Ba4PBiO in I4mm, #107, V_P[0], calculated in a cell of 35 atoms
functional: DFT-r2SCAN
remark: doubtful
net spin moment of the cell: 0.250 μB
largest spin moment on one atom: 0.032 μB

ordered In0.25Ga0.25Al0.5P in P2221, #17, P_In[0], 32-atom supercell, elemental reference states
functional: DFT-PBEsol
formation energy: 2.09 eV

Ru3Te8 in R-3, neutral Ru interstitial, 33-atom cell
functional: vdW-DF2
calculated gap between filled and empty levels: 0.000 eV

NiCo2Ge2 in Pmma, #51
functional: DFT-r2SCAN
lattice constant a: 4.916 Å
lattice constant b: 3.777 Å
lattice constant c: 6.588 Å